Computed values

rock-salt zirconium monocarbide (space group Fm-3m, No. 225) | MACE-MPA-0 (machine-learned potential) | formation energy per atom -0.88 eV/atom [experiment: formation enthalpy = -47.7 kcal/mol (cubic)]
Al5P2As3 (space group Imm2, No. 44) | WC | formation energy per atom -0.52 eV/atom
Tb2MnCo11P7 (space group Pm, No. 6) | PBE | formation energy per atom -0.79 eV/atom
AgCuPdAl (space group F-43m, No. 216) | PBEsol | formation energy per atom -0.34 eV/atom
B3N2P (space group Cm, No. 8) | rev-vdW-DF2 | formation energy per atom -0.69 eV/atom
MgGdIr4 (space group F-43m, No. 216) | PBEsol | formation energy per atom -0.50 eV/atom
PbCaZrSnO6 (space group F-43m, No. 216) | PBEsol | formation energy per atom -2.33 eV/atom
Zn2PbP2 (space group P-4m2, No. 115) | PBE | formation energy per atom 0.09 eV/atom